HSE06, of the electrons alone, at long wavelengths gives Ni9O10Zn (P-1) an optical index n of 2.239 and a birefringence of 0.005.

r2SCAN, of the electrons alone, at long wavelengths gives Ba2GeS4 (Pnma) an optical index n of 2.221 and a birefringence of 0.108.

r2SCAN, of the electrons alone, at long wavelengths gives PbMg2Cl6 (P-31m) an optical index n of 1.814 and a birefringence of 0.016.